We ran PBEsol on gaspéite (NiCO3) (spins alternating (0001) planes) (remark: doubtful: it includes the strain energy of another functional's geometry) and found that its energy relative to the ferromagnetic start is -35.25 meV per Ni atom.
We ran BLYP on NiWO4 (space group P2/c) (spins alternating (100) planes) (remark: doubtful: it includes the strain energy of another functional's geometry) and found that its energy relative to the ferromagnetic start is -29.81 meV per Ni atom.
We ran PW91 on Ni (space group Fm-3m) (no spin) (remark: doubtful: it includes the strain energy of another functional's geometry) and found that its energy relative to the ferromagnetic start is 56.61 meV per Ni atom.
We ran LDA on NaNiO2 (space group #63) (spins alternating (001) planes) (remark: doubtful: it includes the strain energy of another functional's geometry) and found that its energy relative to the ferromagnetic start is -2.24 meV per Ni atom.
We ran r2SCAN+rVV10 on Ni2AuAg (space group #12) (spins alternating (010) planes) (remark: doubtful: it includes the strain energy of another functional's geometry) and found that its energy relative to the ferromagnetic start is 34.10 meV per Ni atom.
We ran PBEsol on Ni8CN (space group P4/mmm) (spins alternating (100) planes) (remark: doubtful: it includes the strain energy of another functional's geometry) and found that its energy relative to the ferromagnetic start is 0.05 meV per Ni atom.